First-principles data

| compound | space group | case | experiment | method | remark | result |
|---|---|---|---|---|---|---|
| 4H-ZnS | P63mc | B substituting for Zn (site 2 of 2), 1 in 16 | undoped ZnS (4H, P63mc): band gap = 3.85 eV | r2SCAN+rVV10 | doubtful: the moment doesn't fit the electron count, so bands are partly filled on this k-mesh | calculated largest gap near EF 2.038 eV; calculated energy gap between occupied and unoccupied states 0.000 eV |
| TaNb11 (001) | Immm | 9.8-Å-thick slab | - | HSE06 | - | calculated band gap 0.00 eV |
| KRuO3 (10-11) | R-3m | 17.9-Å-thick slab | - | PBEsol | - | density of states within about 0.2 eV of the Fermi energy 0.487 states/eV per atom |
| AcFBrI | R3m | 2D sheet, layer number N = 1 | - | r2SCAN+D3(BJ)+SOC | - | energy of cleavage 0.18 J m⁻² |
| BiAs2S4 | P1 | - | - | r2SCAN | - | lattice constant a 7.108 Å; cell length b 7.513 Å; cell parameter along the c axis 8.022 Å |
| Cs2NaVI6 | P-3m1 | point defect Ar_{i}^{×}, calculated in a cell of 30 atoms | - | MS-PBEl | - | spin polarisation in the vicinity of the Fermi level 85.78 %; total spin moment per cell 6 μB; largest atomic spin magnetic moment 2.031 μB |
| BeZnS2 (100) | Pna2_1 | 12.4-Å-thick slab | - | WC | doubtful: it includes the strain energy of another functional's geometry | surface energy σ 0.67 J m⁻² |
| FeZn2 | I41/amd | (001) surface, 21.8 Å film | - | r2SCAN | - | net spin moment 0.87 μB per atom |
| Sr2SbSnAs | P-1 | neutral Sr-on-Sb antisite, 30-atom cell | - | r2SCAN | - | maximum change in position of a host atom 1.029 Å |
| ordered Hf0.5Zr0.5Au | P4mm | point defect V_{Au}^{×} (next to 8 Au, 4 Hf and 2 Zr), 32-atom cell, chemical potentials of the pure elements | - | r2SCAN+rVV10 | doubtful: it includes the strain energy of another functional's geometry | energy of formation 2.29 eV |
| L11 PtCu | R-3m | Ga substituting for Cu, 1 in 16 | - | PET-MAD-S 1.6 (machine-learned potential) | - | substitutional energy -1.00 eV |
| Tl4SiS4 | Cc | point defect Cd_{Tl} (site 1 of 4), sublattice concentration 1/16 | undoped Tl4SiS4 (phase not stated): band gap = 2.2 eV | PBEsol | - | calculated largest gap near EF 0.903 eV; calculated energy gap between occupied and unoccupied states 0.000 eV |